With DFT-PBE, we obtain for monoclinic Pt2Pd2GeSi3 [Pm, #6] ([100]–[010] shear strain: +1.5%) a DOS within ~0.2 eV of EF of 0.257 states/eV per atom.